With rev-vdW-DF2, we obtain for the (100) facet of CaPt$_{2}$GaSi (P4/nmm) (6.2 Å thick) an electronic density of states near the Fermi level (within about 0.2 eV) of 0.420 states/eV per atom.